{"compound": "monoclinic ZrO2", "space_group": "P2_1/c, monoclinic", "system": "substitutional F on the O site neighboring an interstitial H atom, charge +1, spin 1/2, on the O site with 3 Zr at a mean 2.09 Å, about C1 symmetry, nucleus: Zr with 6 O at 2.11 to 2.21 Å and 1 F at 2.23 Å, with the most spin", "method": "PBEsol on HSE06 geometries", "remark": "hardly checked against measurements for such a metal; this charge is never the stable one; much of the isotropic part may be the PAW potential's error; the isotropic part is numerically unsure by about 3 MHz; the orbital term is left out, and may be large; the isotropic part lacks core polarization", "isotropic ⁹¹Zr hyperfine coupling a [MHz]": 36.9}